{"formula": "NiTa2O6", "sg": "P42/mnm", "case": "(100) surface, 4.7 Å film", "xc": "HSE12s", "maximum local spin moment [μB]": 1.801}